Task: estimate the DSH result for orthorhombic C6H3I3 [P212121] (at 1.5 GPa).
Answer: calculated E_g (direct) 4.743 eV

Task: estimate the HSE03 result for tetragonal Ir2ZrTiY [I-4m2].
Answer: volume 20.6 A^3/atom

Q: What does MS-B86bl give for cubic LiPt2Mn [Fm-3m] (remark: not the ground state)?
A: The formation energy from the elements is -0.54 eV/atom.

When ZnS (phase not stated) is measured, the band gap is 3.54 eV (298 K).
Q: What does DFT-HSE06 give for trigonal zinc sulfide [P3m1]?
A: The calculated band-gap energy is 3.41 eV.